RPBE + Boltzmann transport run on Nb3Be2 intermetallic (P4/mbm) (remark: the same calculation in r2SCAN missed its lab check; the mean free path is too short for Boltzmann transport to be reliable) finished: ρph along the a axis at 295 K = 49.1 μΩ-cm, electrical resistivity due to phonon scattering at 295 K, current along c = 29.8 μΩ-cm, average electrical resistivity over crystal directions at 295 K, phonon scattering only = 40.4 μΩ-cm
r2SCAN with spin–orbit coupling + Boltzmann transport run on lutetium nickel silicide LuNi2Si2 (I4/mmm) (remark: the same calculation in r2SCAN missed its lab check) finished: ρph along the a axis at 295 K = 21.0 μΩ-cm, electrical resistivity due to phonon scattering at 295 K, current along c = 11.6 μΩ-cm, average electrical resistivity over crystal directions at 295 K, phonon scattering only = 16.5 μΩ-cm
RPBE + Boltzmann transport run on Au3Cd intermetallic (Pm-3m) (remark: the same calculation in r2SCAN missed its lab check) finished: ρph(295 K) = 7.24 μΩ-cm, ρph(373 K) = 9.18 μΩ-cm, ρph(673 K) = 16.7 μΩ-cm
r2SCAN + Boltzmann transport with electron-phonon scattering run on L12 Ir3Sc (Pm-3m) (remark: this method missed its lab check) finished: ρph(295 K) = 21.3 μΩ-cm, phonon-limited electron mean free path at 295 K, calculated as ρλ divided by the phonon-limited resistivity = 2.94 nm
RPBE + Boltzmann transport with electron-phonon scattering run on ScRh3 (Pm-3m) (remark: the same calculation in r2SCAN missed its lab check) finished: ρph(295 K) = 16.2 μΩ-cm, phonon-limited electron mean free path at 295 K, calculated as ρλ divided by the phonon-limited resistivity = 4.69 nm
RPBE + Boltzmann transport with electron-phonon scattering run on LiRhGa2 intermetallic (Fm-3m) (remark: the same calculation in r2SCAN missed its lab check) finished: ρph(295 K) = 21.3 μΩ-cm, phonon-limited electron mean free path at 295 K, calculated as ρλ divided by the phonon-limited resistivity = 3.80 nm
PBEsol + Boltzmann transport run on body-centered cubic V (remark: the phonons aren't converged; the mean free path is too short for Boltzmann transport to be reliable) finished: ρph(295 K) = 23.0 μΩ-cm, ρph(373 K) = 29.5 μΩ-cm, ρph(673 K) = 52.5 μΩ-cm
r2SCAN + Boltzmann transport with electron-phonon scattering run on Pt7Cu intermetallic (Fm-3m) (remark: this method missed its lab check) finished: ρph(295 K) = 9.80 μΩ-cm, phonon-limited electron mean free path at 295 K, calculated as ρλ divided by the phonon-limited resistivity = 5.13 nm
RPBE + Boltzmann transport run on hexagonal close-packed Re (remark: the phonons aren't converged; the lattice has imaginary phonons at 295 K in one or more functionals) finished: ρph along the a axis at 295 K = 16.6 μΩ-cm, electrical resistivity due to phonon scattering at 295 K, current along c = 11.6 μΩ-cm, average electrical resistivity over crystal directions at 295 K, phonon scattering only = 14.5 μΩ-cm
RPBE + Boltzmann transport run on Ni2ZnGe (Fm-3m) (remark: the same calculation in r2SCAN missed its lab check; the mean free path is too short for Boltzmann transport to be reliable) finished: ρph(295 K) = 31.2 μΩ-cm, ρph(373 K) = 39.4 μΩ-cm, ρph(673 K) = 67.5 μΩ-cm
RPBE + Boltzmann transport with electron-phonon scattering run on YPd intermetallic (Cmcm), setting with a shortest and b longest (remark: the same calculation in r2SCAN missed its lab check) finished: ρph along the a axis at 295 K = 15.1 μΩ-cm, ρph along the b axis at 295 K = 24.6 μΩ-cm, electrical resistivity due to phonon scattering at 295 K, current along c = 10.3 μΩ-cm, phonon-limited electrical resistivity at 295 K from the direction-averaged conductivity = 14.7 μΩ-cm, phonon-limited electron mean free path at 295 K, calculated as ρλ divided by the phonon-limited resistivity = 8.82 nm
r2SCAN with spin–orbit coupling + Boltzmann transport run on TiRh3 (Pm-3m) (remark: the same calculation in r2SCAN missed its lab check) finished: ρph(295 K) = 12.3 μΩ-cm, ρph(373 K) = 15.9 μΩ-cm, ρph(673 K) = 29.2 μΩ-cm
PBEsol + Boltzmann transport run on AlTa2C MAX phase (remark: the same calculation in r2SCAN missed its lab check) finished: ρph along the a axis at 295 K = 9.60 μΩ-cm, electrical resistivity due to phonon scattering at 295 K, current along c = 47.2 μΩ-cm, average electrical resistivity over crystal directions at 295 K, phonon scattering only = 13.1 μΩ-cm
PBEsol + Boltzmann transport with electron-phonon scattering run on BaCd intermetallic (Pm-3m) (remark: the same calculation in r2SCAN missed its lab check) finished: ρph(295 K) = 22.4 μΩ-cm, phonon-limited electron mean free path at 295 K, calculated as ρλ divided by the phonon-limited resistivity = 6.74 nm
RPBE + Boltzmann transport run on hexagonal close-packed Mg finished: ρph along the a axis at 295 K = 4.30 μΩ-cm, electrical resistivity due to phonon scattering at 295 K, current along c = 3.60 μΩ-cm, average electrical resistivity over crystal directions at 295 K, phonon scattering only = 4.04 μΩ-cm
r2SCAN + Boltzmann transport run on lutetium osmium silicide LuOs2Si2 (I4/mmm) (remark: this method missed its lab check) finished: ρph along the a axis at 295 K = 21.5 μΩ-cm, electrical resistivity due to phonon scattering at 295 K, current along c = 17.4 μΩ-cm, average electrical resistivity over crystal directions at 295 K, phonon scattering only = 19.9 μΩ-cm
PBEsol + Boltzmann transport with electron-phonon scattering run on Ta (Im-3m) finished: ρph(295 K) = 12.1 μΩ-cm, phonon-limited electron mean free path at 295 K, calculated as ρλ divided by the phonon-limited resistivity = 3.39 nm
RPBE + Boltzmann transport with electron-phonon scattering run on Heusler Pd2LiGe (Fm-3m) (remark: the same calculation in r2SCAN missed its lab check; the lattice has imaginary phonons at 295 K in one or more functionals) finished: ρph(295 K) = 17.3 μΩ-cm, phonon-limited electron mean free path at 295 K, calculated as ρλ divided by the phonon-limited resistivity = 4.75 nm
r2SCAN + Boltzmann transport run on half-Heusler NiMgSb (F-43m) (remark: this method missed its lab check) finished: ρph(295 K) = 8.57 μΩ-cm, ρph(373 K) = 11.1 μΩ-cm, ρph(673 K) = 20.2 μΩ-cm
RPBE + Boltzmann transport with electron-phonon scattering run on BaAu2 (P6/mmm) (remark: the same calculation in r2SCAN missed its lab check) finished: ρph along the a axis at 295 K = 18.4 μΩ-cm, electrical resistivity due to phonon scattering at 295 K, current along c = 38.3 μΩ-cm, phonon-limited electrical resistivity at 295 K from the direction-averaged conductivity = 22.2 μΩ-cm, phonon-limited electron mean free path at 295 K, calculated as ρλ divided by the phonon-limited resistivity = 11.1 nm
PBEsol + Boltzmann transport run on tetragonal ZrAl3, Strukturbericht D0_23 (remark: the same calculation in r2SCAN missed its lab check) finished: ρph along the a axis at 295 K = 8.09 μΩ-cm, electrical resistivity due to phonon scattering at 295 K, current along c = 16.5 μΩ-cm, average electrical resistivity over crystal directions at 295 K, phonon scattering only = 9.75 μΩ-cm
RPBE + Boltzmann transport with electron-phonon scattering run on L21 AlHfNi2 (remark: the same calculation in r2SCAN missed its lab check) finished: ρph(295 K) = 36.2 μΩ-cm, phonon-limited electron mean free path at 295 K, calculated as ρλ divided by the phonon-limited resistivity = 2.67 nm
PBEsol + Boltzmann transport run on lanthanum palladium silicide LaPd2Si2 (I4/mmm) (remark: the same calculation in r2SCAN missed its lab check) finished: ρph along the a axis at 295 K = 26.8 μΩ-cm, electrical resistivity due to phonon scattering at 295 K, current along c = 11.2 μΩ-cm, average electrical resistivity over crystal directions at 295 K, phonon scattering only = 18.3 μΩ-cm
PBEsol + Boltzmann transport with electron-phonon scattering run on MgHg2 intermetallic (I4/mmm) (remark: the same calculation in r2SCAN missed its lab check) finished: ρph along the a axis at 295 K = 10.6 μΩ-cm, electrical resistivity due to phonon scattering at 295 K, current along c = 17.6 μΩ-cm, phonon-limited electrical resistivity at 295 K from the direction-averaged conductivity = 12.2 μΩ-cm, phonon-limited electron mean free path at 295 K, calculated as ρλ divided by the phonon-limited resistivity = 10.5 nm
RPBE + Boltzmann transport run on TiB (Pnma) (remark: the same calculation in r2SCAN missed its lab check) finished: ρph along the a axis at 295 K = 25.7 μΩ-cm, ρph along the b axis at 295 K = 10.3 μΩ-cm, electrical resistivity due to phonon scattering at 295 K, current along c = 22.7 μΩ-cm, average electrical resistivity over crystal directions at 295 K, phonon scattering only = 16.6 μΩ-cm
PBEsol + Boltzmann transport run on B20 RhSi (remark: the same calculation in r2SCAN missed its lab check) finished: ρph(295 K) = 63.7 μΩ-cm, ρph(373 K) = 77.6 μΩ-cm, ρph(673 K) = 110 μΩ-cm
PBEsol + Boltzmann transport run on LuPdAl intermetallic (P-62m) (remark: the same calculation in r2SCAN missed its lab check; the lattice has imaginary phonons at 295 K in one or more functionals) finished: ρph along the a axis at 295 K = 38.3 μΩ-cm, electrical resistivity due to phonon scattering at 295 K, current along c = 16.8 μΩ-cm, average electrical resistivity over crystal directions at 295 K, phonon scattering only = 26.8 μΩ-cm
r2SCAN + Boltzmann transport with electron-phonon scattering run on D019 Rh3Mo (remark: this method missed its lab check) finished: ρph along the a axis at 295 K = 19.7 μΩ-cm, electrical resistivity due to phonon scattering at 295 K, current along c = 19.4 μΩ-cm, phonon-limited electrical resistivity at 295 K from the direction-averaged conductivity = 19.6 μΩ-cm, phonon-limited electron mean free path at 295 K, calculated as ρλ divided by the phonon-limited resistivity = 4.62 nm
RPBE + Boltzmann transport run on magnesium copper silicide Mg2Cu3Si (P63/mmc) (remark: the same calculation in r2SCAN missed its lab check) finished: ρph along the a axis at 295 K = 12.1 μΩ-cm, electrical resistivity due to phonon scattering at 295 K, current along c = 5.25 μΩ-cm, average electrical resistivity over crystal directions at 295 K, phonon scattering only = 8.43 μΩ-cm
PBEsol + Boltzmann transport with electron-phonon scattering run on Ti2Cd (I4/mmm) (remark: the same calculation in r2SCAN missed its lab check) finished: ρph along the a axis at 295 K = 35.3 μΩ-cm, electrical resistivity due to phonon scattering at 295 K, current along c = 36.7 μΩ-cm, phonon-limited electrical resistivity at 295 K from the direction-averaged conductivity = 35.8 μΩ-cm, phonon-limited electron mean free path at 295 K, calculated as ρλ divided by the phonon-limited resistivity = 4.82 nm
RPBE + Boltzmann transport run on C11b WSi2 (remark: the same calculation in r2SCAN missed its lab check) finished: ρph along the a axis at 295 K = 14.4 μΩ-cm, electrical resistivity due to phonon scattering at 295 K, current along c = 9.47 μΩ-cm, average electrical resistivity over crystal directions at 295 K, phonon scattering only = 12.3 μΩ-cm
PBEsol + Boltzmann transport with electron-phonon scattering run on ScNi2In (Fm-3m) (remark: the same calculation in r2SCAN missed its lab check) finished: ρph(295 K) = 13.9 μΩ-cm, phonon-limited electron mean free path at 295 K, calculated as ρλ divided by the phonon-limited resistivity = 6.53 nm